Simulation summary

BaO$_8$P$_2$Si (No. 12) / DFT (r2SCAN) / rms displacement along one axis (Ba, 0 K) 3.8 pm / rms displacement along one axis (Ba, 300 K) 8.9 pm
scheelite-type BaMoO4 (I41/a) / DFT (r2SCAN) / rms displacement along one axis (O, 0 K) 6.6 pm / rms displacement along one axis (O, 300 K) 12.2 pm / rms displacement along one axis (Mo, 0 K) 3.8 pm / rms displacement along one axis (Mo, 300 K) 9.0 pm / rms displacement along one axis (Ba, 0 K) 3.8 pm / rms displacement along one axis (Ba, 300 K) 9.6 pm
Hf$_2$MgO$_5$ (No. 63) / DFT (r2SCAN) / rms displacement along one axis (O, 0 K) 5.5 pm / rms displacement along one axis (O, 300 K) 8.1 pm / rms displacement along one axis (Mg, 0 K) 5.1 pm / rms displacement along one axis (Mg, 300 K) 7.7 pm / rms displacement along one axis (Hf, 0 K) 2.7 pm / rms displacement along one axis (Hf, 300 K) 5.7 pm
Al$_7$GaO$_{12}$ (No. 148) / DFT (r2SCAN) / rms displacement along one axis (O, 0 K) 4.7 pm / rms displacement along one axis (O, 300 K) 5.7 pm / rms displacement along one axis (Al, 0 K) 4.1 pm / rms displacement along one axis (Al, 300 K) 5.3 pm / rms displacement along one axis (Ga, 0 K) 3.3 pm / rms displacement along one axis (Ga, 300 K) 5.2 pm
GaN$_5$Sr$_6$ (No. 193) / DFT (r2SCAN) / rms displacement along one axis (N, 0 K) 6.5 pm / rms displacement along one axis (N, 300 K) 10.4 pm / rms displacement along one axis (Ga, 0 K) 3.9 pm / rms displacement along one axis (Ga, 300 K) 7.8 pm / rms displacement along one axis (Sr, 0 K) 4.2 pm / rms displacement along one axis (Sr, 300 K) 9.5 pm
Ag$_2$MgS$_4$Sn (No. 82) / DFT (r2SCAN) / rms displacement along one axis (Mg, 0 K) 6.2 pm / rms displacement along one axis (Mg, 300 K) 12.9 pm / rms displacement along one axis (S, 0 K) 5.6 pm / rms displacement along one axis (S, 300 K) 12.9 pm / rms displacement along one axis (Ag, 0 K) 5.8 pm / rms displacement along one axis (Ag, 300 K) 19.0 pm
wurtzite boron phosphide / DFT (r2SCAN) / rms displacement along one axis (B, 0 K) 5.1 pm / rms displacement along one axis (B, 300 K) 6.0 pm / rms displacement along one axis (P, 0 K) 3.9 pm / rms displacement along one axis (P, 300 K) 5.2 pm
strontium trisulfide (No. 113) / DFT (r2SCAN) / rms displacement along one axis (S, 0 K) 5.6 pm / rms displacement along one axis (S, 300 K) 10.8 pm / rms displacement along one axis (Sr, 0 K) 4.9 pm / rms displacement along one axis (Sr, 300 K) 12.0 pm
chalcopyrite BCuS$_2$ / DFT (r2SCAN) / rms displacement along one axis (B, 0 K) 5.7 pm / rms displacement along one axis (B, 300 K) 7.5 pm / rms displacement along one axis (S, 0 K) 4.4 pm / rms displacement along one axis (S, 300 K) 6.8 pm / rms displacement along one axis (Cu, 0 K) 4.7 pm / rms displacement along one axis (Cu, 300 K) 9.4 pm
HfZr3O8 (I-42m) / DFT (r2SCAN) / rms displacement along one axis (O, 0 K) 5.5 pm / rms displacement along one axis (O, 300 K) 8.1 pm / rms displacement along one axis (Zr, 0 K) 3.3 pm / rms displacement along one axis (Zr, 300 K) 6.5 pm / rms displacement along one axis (Hf, 0 K) 2.9 pm / rms displacement along one axis (Hf, 300 K) 6.6 pm
high-pressure clinoenstatite (magnesium metasilicate) / DFT (r2SCAN) / rms displacement along one axis (O, 0 K) 5.2 pm / rms displacement along one axis (O, 300 K) 7.1 pm / rms displacement along one axis (Mg, 0 K) 5.0 pm / rms displacement along one axis (Mg, 300 K) 7.3 pm / rms displacement along one axis (Si, 0 K) 3.9 pm / rms displacement along one axis (Si, 300 K) 5.7 pm
scandium(III) selenide (No. 70) / DFT (r2SCAN) / rms displacement along one axis (Sc, 0 K) 4.8 pm / rms displacement along one axis (Sc, 300 K) 9.1 pm / rms displacement along one axis (Se, 0 K) 4.2 pm / rms displacement along one axis (Se, 300 K) 8.8 pm
Ag$_2$CdGa$_2$S$_8$Zn$_3$ (No. 1) / DFT (r2SCAN) / rms displacement along one axis (S, 0 K) 5.1 pm / rms displacement along one axis (S, 300 K) 10.1 pm / rms displacement along one axis (Zn, 0 K) 4.9 pm / rms displacement along one axis (Zn, 300 K) 11.1 pm / rms displacement along one axis (Ga, 0 K) 4.3 pm / rms displacement along one axis (Ga, 300 K) 9.6 pm
yttrium orthoaluminate perovskite / DFT (r2SCAN) / rms displacement along one axis (O, 0 K) 5.1 pm / rms displacement along one axis (O, 300 K) 6.6 pm / rms displacement along one axis (Al, 0 K) 4.1 pm / rms displacement along one axis (Al, 300 K) 5.5 pm / rms displacement along one axis (Y, 0 K) 3.4 pm / rms displacement along one axis (Y, 300 K) 6.1 pm
M'-type yttrium tantalate / DFT (r2SCAN) / rms displacement along one axis (O, 0 K) 5.4 pm / rms displacement along one axis (O, 300 K) 7.9 pm / rms displacement along one axis (Y, 0 K) 3.5 pm / rms displacement along one axis (Y, 300 K) 6.6 pm / rms displacement along one axis (Ta, 0 K) 2.7 pm / rms displacement along one axis (Ta, 300 K) 6.1 pm
AgCd$_2$GaS$_2$Se$_2$ (No. 8) / DFT (r2SCAN) / rms displacement along one axis (S, 0 K) 5.5 pm / rms displacement along one axis (S, 300 K) 13.4 pm / rms displacement along one axis (Ga, 0 K) 4.7 pm / rms displacement along one axis (Ga, 300 K) 12.1 pm / rms displacement along one axis (Se, 0 K) 4.7 pm / rms displacement along one axis (Se, 300 K) 14.2 pm